DFT results

zinc-blende ZnS, biaxially strained by -1% in the (001) plane by CHGNet 0.3.0 (machine-learned potential) -> E(ε) − E(0) 0.910 meV per atom, average in-plane stress (σ_xx + σ_yy)/2 (tensile > 0) -0.669 GPa
β-bismuth monoiodide, biaxially strained by +3.6% in the (100) plane by DFT-LDA -> E(ε) − E(0) 10.48 meV per atom, average in-plane stress (σ_xx + σ_yy)/2 (tensile > 0) 1.134 GPa
AlNi₂Ag (space group P3m1, trigonal), biaxially strained by -2.4% in the (101̄0) plane by MACE-MPA-0 (machine-learned potential) -> E(ε) − E(0) 10.54 meV per atom, average in-plane stress (σ_xx + σ_yy)/2 (tensile > 0) -5.293 GPa
3C-silicon carbide (space group F4̄3m, cubic), +3.6% axial strain along [110] at fixed cross-section by r2SCAN meta-GGA -> E(ε) − E(0) 20.79 meV per atom, uniaxial tensile stress (negative in compression) 17.39 GPa
spinel cadmium chromium selenide (space group Fd3̄m, cubic), uniaxial strain ε = -1% along [111] by CHGNet 0.3.0 (machine-learned potential) -> E(ε) − E(0) 0.342 meV per atom, uniaxial tensile stress (negative in compression) -0.493 GPa
AlGa₅N₆ (space group P31m, trigonal), uniaxial strain ε = -2% along [112̄0] by PET-OMat-S (machine-learned potential) -> E(ε) − E(0) 4.199 meV per atom, uniaxial tensile stress (negative in compression) -5.851 GPa
KLaPdO3 (space group C2/m), +0.8% biaxial strain in the (010) plane by SevenNet-l3i5 (machine-learned potential) -> E(ε) − E(0) 0.803 meV per atom, average in-plane stress (σ_xx + σ_yy)/2 (tensile > 0) 0.946 GPa
NbZr₂N₃ (space group I4/mmm, tetragonal), uniaxial strain ε = +0.5% along [001] by SevenNet-0 (machine-learned potential) -> E(ε) − E(0) 0.353 meV per atom, uniaxial tensile stress (negative in compression) 1.906 GPa
CoRhAs (space group Pnma, orthorhombic), uniaxial strain ε = +2.4% along [010] by MACE-MPA-0 (machine-learned potential) -> E(ε) − E(0) 4.239 meV per atom, uniaxial tensile stress (negative in compression) 4.341 GPa
In₂Sc₃N₅ (space group R3̄m, rhombohedral), biaxially strained by +1.5% in the (0001) plane by GGA-PBE -> E(ε) − E(0) 7.012 meV per atom, average in-plane stress (σ_xx + σ_yy)/2 (tensile > 0) 6.033 GPa
TaYLi₄O₆ (space group C2, monoclinic), +2.4% axial strain along [100] at fixed cross-section by SevenNet-0 (machine-learned potential) -> E(ε) − E(0) 2.232 meV per atom, uniaxial tensile stress (negative in compression) 2.783 GPa
wurtzite GaP (space group P63mc), -1.6% uniaxial strain along [0001] by GFN1-xTB (tight binding) -> E(ε) − E(0) 2.472 meV per atom, uniaxial tensile stress (negative in compression) -2.198 GPa
cubic perovskite BTO, biaxially strained by -1.2% in the (001) plane by GGA-PBEsol -> E(ε) − E(0) 4.391 meV per atom, average in-plane stress (σ_xx + σ_yy)/2 (tensile > 0) -4.524 GPa
wurtzite indium(III) antimonide, biaxially strained by -2% in the (0001) plane by GGA-PBEsol -> E(ε) − E(0) 9.115 meV per atom, average in-plane stress (σ_xx + σ_yy)/2 (tensile > 0) -1.992 GPa
ZnMgO₂ (space group P4̄m2, tetragonal), (001) biaxial strain, ε_∥ = +2%, ε_⊥ = 0 by GGA-PBE -> E(ε) − E(0) 7.436 meV per atom, average in-plane stress (σ_xx + σ_yy)/2 (tensile > 0) 4.871 GPa
AlGa₅P₆ (space group P3m1, trigonal), uniaxial strain ε = +1% along [11̄00] by GFN1-xTB (tight binding) -> E(ε) − E(0) 0.710 meV per atom, uniaxial tensile stress (negative in compression) 1.022 GPa
CoIrRu (space group Imm2, orthorhombic), uniaxial strain ε = -1.6% along [001] by PET-OMat-S (machine-learned potential) -> E(ε) − E(0) 4.614 meV per atom, uniaxial tensile stress (negative in compression) -7.420 GPa
B-phase vanadium dioxide, [010]–[100] shear strain: +6.75% by MACE-MPA-0 (machine-learned potential) -> E(ε) − E(0) 6.432 meV per atom, shearing stress (τ) 2.601 GPa
WSSe (space group Pm, monoclinic), biaxially strained by -3.6% in the (001) plane by PET-MAD-S 1.6+D3(BJ) (machine-learned potential) -> E(ε) − E(0) 43.55 meV per atom, average in-plane stress (σ_xx + σ_yy)/2 (tensile > 0) -10.20 GPa
In4Se3S (space group R3m), -2.4% biaxial strain in the (0001) plane by SevenNet-l3i5+D3(BJ) (machine-learned potential) -> E(ε) − E(0) 9.716 meV per atom, average in-plane stress (σ_xx + σ_yy)/2 (tensile > 0) -2.317 GPa
SnTiPb₂O₆ (space group Pmm2, orthorhombic), biaxially strained by +0.75% in the (100) plane by GGA-PBE -> E(ε) − E(0) 0.597 meV per atom, average in-plane stress (σ_xx + σ_yy)/2 (tensile > 0) 1.142 GPa
TiTaC2 (space group R-3m), -3% biaxial strain in the (0001) plane by PET-OMat-S (machine-learned potential) -> E(ε) − E(0) 34.40 meV per atom, average in-plane stress (σ_xx + σ_yy)/2 (tensile > 0) -17.86 GPa
Si (space group Ia-3), +1% biaxial strain in the (001) plane by EDIP (force field) -> E(ε) − E(0) 0.625 meV per atom, average in-plane stress (σ_xx + σ_yy)/2 (tensile > 0) 0.536 GPa
cubic perovskite cesium lead trifluoride, uniaxial strain ε = +1% along [001] by CHGNet 0.3.0+D3(BJ) (machine-learned potential) -> E(ε) − E(0) 0.525 meV per atom, uniaxial tensile stress (negative in compression) 0.711 GPa
hexagonal boron nitride, uniaxial strain ε = +1.5% along [11̄00] by GFN1-xTB (tight binding) -> E(ε) − E(0) 4.899 meV per atom, uniaxial tensile stress (negative in compression) 11.34 GPa
Ga₂TeSe (space group R3̄m, rhombohedral), biaxially strained by +1% in the (112̄0) plane by PET-OMat-S (machine-learned potential) -> E(ε) − E(0) 0.916 meV per atom, average in-plane stress (σ_xx + σ_yy)/2 (tensile > 0) 0.612 GPa
wurtzite cadmium sulphide, uniaxial strain ε = -2.4% along [112̄0] by GGA-PBEsol -> E(ε) − E(0) 2.435 meV per atom, uniaxial tensile stress (negative in compression) -1.204 GPa
InScY₆N₈ (space group R3̄m, rhombohedral), biaxially strained by -1% in the (101̄0) plane by PET-OMat-S (machine-learned potential) -> E(ε) − E(0) 3.097 meV per atom, average in-plane stress (σ_xx + σ_yy)/2 (tensile > 0) -3.559 GPa
NiCo₂Si₆ (space group P3̄m1, trigonal), biaxially strained by -1.5% in the (0001) plane by PET-OMAD-S (machine-learned potential) -> E(ε) − E(0) 5.902 meV per atom, average in-plane stress (σ_xx + σ_yy)/2 (tensile > 0) -4.950 GPa
MoGeSi (space group I4mm, tetragonal), biaxially strained by -1.5% in the (001) plane by PET-OMAD-S (machine-learned potential) -> E(ε) − E(0) 8.359 meV per atom, average in-plane stress (σ_xx + σ_yy)/2 (tensile > 0) -6.498 GPa
Co₄GeSi₃ (space group R3, rhombohedral), +2% axial strain along [112̄0] at fixed cross-section by GGA-PBE -> E(ε) − E(0) 4.338 meV per atom, uniaxial tensile stress (negative in compression) 6.316 GPa
Co₃IrRu₃ (space group P3m1, trigonal), uniaxial strain ε = -2% along [0001] by PET-OMat-S (machine-learned potential) -> E(ε) − E(0) 6.273 meV per atom, uniaxial tensile stress (negative in compression) -8.017 GPa